Simulation summary

- B4CO4 [I-4, tetragonal]: HSE06 theoretical smallest direct gap 7.359 eV
- Pb3O4 [Pbam]: DD-r2SCANH theoretical smallest direct gap 2.972 eV